Computed values

Crystal  Symmetry  System  Method  Result
ordered In₀.₂₅Ga₀.₇₅  I4/mmm  (100) surface plane, 6.1 Å thick film  r²SCAN  mean distance to the nearest neighbour 2.865 Å; distance between the film's outermost nuclei 5.191 Å; shortest distance between two atoms 2.732 Å
DyTl  Pm3̄m  (110) surface plane, 8.0 Å thick film  GGA-PBEsol  mean distance to the nearest neighbour 3.254 Å; distance between the film's outermost nuclei 5.421 Å; shortest distance between two atoms 3.241 Å
MnCoO₄  Imma  (110) surface plane, 6.0 Å thick film  r²SCAN  mean distance to the nearest neighbour 1.819 Å; distance between the film's outermost nuclei 4.478 Å; shortest distance between two atoms 1.749 Å
Ir₂Si  Pnma  (001) surface plane, 7.6 Å thick film  r²SCAN  mean distance to the nearest neighbour 2.410 Å; distance between the film's outermost nuclei 6.208 Å; shortest distance between two atoms 2.359 Å
Ca4In2O  I41/amd  (001) surface, 6.8 Å film  r²SCAN  mean distance to the nearest neighbour 2.686 Å; distance between the film's outermost nuclei 4.870 Å; shortest distance between two atoms 2.435 Å
CaCuP2  -  (100) film, about 10 Å thick (on the ordered crystal's own axes), with Sr for the outermost Ca  GGA-PBEsol  mean distance to the nearest neighbour 2.448 Å; height between the outermost atoms 8.242 Å; distance from a replaced site to the nearest atom of the rest of the film 2.923 Å
Zn2Al7  P-31m  (10-10) surface, 16.9 Å film  r²SCAN  mean distance to the nearest neighbour 2.737 Å; distance between the film's outermost nuclei 15.23 Å; shortest distance between two atoms 2.675 Å
ordered Ba₀.₇₅Sr₀.₂₅  Cmcm  (001) surface plane, 13.7 Å thick film  r²SCAN  mean distance to the nearest neighbour 4.239 Å; distance between the film's outermost nuclei 10.52 Å; shortest distance between two atoms 4.202 Å
ordered PdGe₀.₅Si₀.₅  P4mm  (110) surface plane, 19.3 Å thick film  r²SCAN  mean distance to the nearest neighbour 2.481 Å; distance between the film's outermost nuclei 17.34 Å; shortest distance between two atoms 2.400 Å
YMoN3  P21/m  (010) surface, 7.3 Å film  HSE  mean distance to the nearest neighbour 1.883 Å; distance between the film's outermost nuclei 5.685 Å; shortest distance between two atoms 1.700 Å
Hf₂Ti₃Ge₄  P2₁/c  (010) surface plane, 13.7 Å thick film  r²SCAN  mean distance to the nearest neighbour 2.595 Å; distance between the film's outermost nuclei 12.56 Å; shortest distance between two atoms 2.524 Å
MgSc5Ni4  P4/mmm  (110) surface, 6.7 Å film  r²SCAN  mean distance to the nearest neighbour 2.665 Å; distance between the film's outermost nuclei 4.535 Å; shortest distance between two atoms 2.498 Å
chalcopyrite CuGaSe₂  I4̄2d  (110) surface plane, 5.9 Å thick film  GGA-PBEsol  mean distance to the nearest neighbour 2.366 Å; distance between the film's outermost nuclei 4.552 Å; shortest distance between two atoms 2.332 Å
Ta3W2C5  Immm  (010) surface, 4.4 Å film  r²SCAN  mean distance to the nearest neighbour 2.147 Å; distance between the film's outermost nuclei 2.550 Å; shortest distance between two atoms 2.109 Å
Pb₃Sn₂S₄Se  I4mm  (110) surface plane, 11.7 Å thick film  GGA-PBEsol  mean distance to the nearest neighbour 2.695 Å; distance between the film's outermost nuclei 8.821 Å; shortest distance between two atoms 2.568 Å
Cu₃Al₂  R3̄m  (101̄1) surface plane, 7.0 Å thick film  r²SCAN  mean distance to the nearest neighbour 2.485 Å; distance between the film's outermost nuclei 5.963 Å; shortest distance between two atoms 2.444 Å
In₂BP₃  I4̄m2  (100) surface plane, 5.6 Å thick film  r²SCAN  mean distance to the nearest neighbour 2.270 Å; distance between the film's outermost nuclei 4.596 Å; shortest distance between two atoms 1.931 Å
CeRh₂B₂C  I4/mmm  (100) surface plane, 5.7 Å thick film  r²SCAN  mean distance to the nearest neighbour 1.897 Å; distance between the film's outermost nuclei 3.795 Å; shortest distance between two atoms 1.461 Å
Sr₂Ca₂Bi₂S  I4/mmm  (100) surface plane, 12.9 Å thick film  r²SCAN  mean distance to the nearest neighbour 2.933 Å; distance between the film's outermost nuclei 10.97 Å; shortest distance between two atoms 2.613 Å
ordered Hf₀.₆Ti₀.₄N  I4/mmm  (001) surface plane, 11.0 Å thick film  r²SCAN  mean distance to the nearest neighbour 2.156 Å; distance between the film's outermost nuclei 8.946 Å; shortest distance between two atoms 2.082 Å
WMo₈  I4/mmm  (100) surface plane, 9.4 Å thick film  r²SCAN  mean distance to the nearest neighbour 2.635 Å; distance between the film's outermost nuclei 7.564 Å; shortest distance between two atoms 2.607 Å
NaBeSb  P6₃/mmc  (112̄0) surface plane, 4.1 Å thick film  HSE  mean distance to the nearest neighbour 2.470 Å; distance between the film's outermost nuclei 2.631 Å; shortest distance between two atoms 2.272 Å
Ta4Ir  I4/m  (100) surface, 3.6 Å film  r²SCAN  mean distance to the nearest neighbour 2.658 Å; distance between the film's outermost nuclei 2.277 Å; shortest distance between two atoms 2.624 Å
VIr₈Ni₂  C2/m  (100) surface plane, 13.0 Å thick film  r²SCAN  mean distance to the nearest neighbour 2.574 Å; distance between the film's outermost nuclei 12.01 Å; shortest distance between two atoms 2.505 Å